DFT results

Sb₂(NH₃)O₃ (space group P31m), wavelength: 800 by crystal optics for second-harmonic generation (r2SCAN+rVV10's bands, shifted to HSE06's gap) -> SHG walk-off angle (best PM direction, 800 nm fundamental) 5.6 degrees, Δn at 800 nm 0.174, short-wavelength phase-matching limit of the SHG output 338 nm